Simulation summary

With DFT (LDA), we obtain for ordered Ta0.25Nb0.75Ru (Imm2) (remark: doubtful: it includes the strain energy of another functional's geometry) an energy relative to the composition-weighted average of TaRu and NbRu in their Cmmm forms of -0.176 meV/atom.